| compound | method | remark | result |
|---|---|---|---|
| isolated Rh adatom at an Sb-alloyed B-type step edge on Rh(111) (Sb in alternate edge sites) | DFT (PBEsol) | the adatom is metastable, as it's lower once it enters or rearranges the surface; the added element's arrangement is assumed | distance to the nearest Rh atom (at the step's foot) 2.54 Å; Bader charge (at the step's foot) -0.08 e; magnitude of its Hirshfeld spin moment (at the step's foot) 0.00 μB |
| single Rh atom adsorbed on a two-monolayer pseudomorphic Rh film on Ru(0001) | DFT (PBEsol) | functionals disagree on its spin; the added element's arrangement is assumed | distance to the nearest Rh atom (at the easiest hop's saddle) 2.37 Å; height above the clean surface's outermost atom (at the easiest hop's saddle) 1.82 Å; Bader charge (at the easiest hop's saddle) 0.03 e; magnitude of its Hirshfeld spin moment (at the easiest hop's saddle) 0.00 μB |
| single Ir adatom on a pseudomorphic Rh bilayer on Ir(111) | DFT (PBEsol) | functionals disagree on its spin; the added element's arrangement is assumed | distance to the nearest Rh atom (at the easiest hop's saddle) 2.35 Å; height above the clean surface's outermost atom (at the easiest hop's saddle) 1.79 Å; Bader charge (at the easiest hop's saddle) -0.12 e; magnitude of its Hirshfeld spin moment (at the easiest hop's saddle) 0.68 μB |